r²SCAN run on monoclinic LuZrO3F (P21) finished: electronic dielectric permittivity εel (r2SCAN meta-GGA) = 4.08
r2SCAN+rVV10 run on monoclinic CrPoI (C2/m) finished: maximum local magnetic moment = 3.40 μ_B, μ0M = 0.00 T, min(E_non-FM) − EFM = -21 meV per magnetic atom
r²SCAN run on triclinic AlB8 (P-1), no spin finished: ρ_calc = 2.63 g/cm^3, atomization energy per atom = 5.89 eV atom⁻¹, DOS at EF = 0.038 per eV per atom
r²SCAN run on rhombohedral Ti8Ta6N11 (R-3m) finished: ρ_calc = 9.91 g/cm^3, atomization energy per atom = 7.10 eV atom⁻¹, DOS at EF = 0.40 per eV per atom
r²SCAN run on rhombohedral AlPO3 (R3) finished: ΔEf = -2.49 eV atom⁻¹
rev-vdW-DF2 run on monoclinic Ta3MoS8 (Cm) finished: ρ_calc = 6.55 g/cm^3, E_hull (compound itself excluded from the hull) = 8 meV/atom, DOS at EF = 0.60 per eV per atom
r²SCAN run on tetragonal TaBeB (P42mc) finished: ΔEf = -0.73 eV atom⁻¹
r²SCAN run on cubic MgCoCuSn (F-43m) finished: magnetization M = 0.00 μB/atom
r²SCAN run on hexagonal Re3FeIr2 (P-6m2) finished: maximum local magnetic moment = 2.65 μ_B, μ0M = 0.00 T, abs(P(EF)) = 0.00 %, min(E_non-FM) − EFM = -211 meV per magnetic atom
r2SCAN+rVV10 run on monoclinic Hf2MoO7 (P21/c) finished: V/N = 12.0 Å^3/atom
r²SCAN run on tetragonal Mo2CoB2 (P4/mbm) (remark: the magnetic order is undecided) finished: magnetization M = 0.00 μB/atom
r2SCAN+rVV10 run on Zn2SnO3(CO3) (C2/m) finished: V/N = 11.1 Å^3/atom